Q: What does r2SCAN give for C on O's site near the interface of amorphous Al2O3 on amorphous InGaZnO4 (6.9 Å into the amorphous InGaZnO4 from interface 1) (remark: one site in one model; one charge is only metastable; the glass itself may hold the carrier; includes a wider rearrangement of the stack; an unsure charge correction; the same calculation in HSE06 missed its lab check)?
A: The defect level (+6/+4) above EV of a-InGaZnO₄ is 2.23 eV.

Q: What does TASK give for C_O near the a-SiO₂/a-InGaZnO₄ interface (in the amorphous SiO₂, 1.2 Å away from interface 1) (remark: one site in one model; a metastable level in HSE06; the same calculation in HSE06 missed its lab check)?
A: The defect level (+1/0) above EV of a-InGaZnO₄ is 1.06 eV and the defect level (0/-1) above EV of a-InGaZnO₄ is 1.91 eV.

Task: estimate the HSE06 result for Si_Hf near the a-HfO₂/a-InGaZnO₄ interface (a-HfO₂ side, 2.5 Å from interface 2, site with 6 O nearest neighbors) (remark: one site in one model; a metastable level; includes a wider rearrangement of the stack; involves a charge at which the stack's own anions bond to each other; this method missed its lab check).
Answer: defect level (+2/+1) above EV of a-InGaZnO₄ 2.01 eV, trap depth below the conduction band of amorphous InGaZnO₄, +2/+1 transition 0.62 eV, defect level (+2/+1) above EV of a-HfO₂ 1.54 eV and trap depth below the conduction band of amorphous HfO₂, +2/+1 transition 4.01 eV